Simulation summary

r²SCAN+D4 gives Ba3ZnO4 (R-3c) a theoretical E_gap of 2.52 eV.